1. AlB4N5 [I-4], Pb substituting for Al, 1 in 4: BLYP total spin magnetic moment of the cell 1 μB, largest single-site spin moment (m_max) 0.128 μB
2. CdZn3S2Se2 [R3m, #160], neutral selenium vacancy (next to 1 Cd and 3 Zn), 32-atom cell: HSE06 calculated max. energy gap near EF 1.831 eV, calculated ε(lowest unoccupied) − ε(highest occupied) 1.831 eV